When gaseous MgI(OH) (name: hydroxoiodomagnesium) is calculated with PBE0-D3(BJ)//ωB97X-D3(BJ) (remark: not checked against measurements), the vertical ionization energy is 9.56 eV, the adiabatic ionization energy is 9.44 eV, the vertical electron affinity is 0.34 eV, the adiabatic electron affinity is 0.94 eV and the anion vertical detachment energy is 1.74 eV.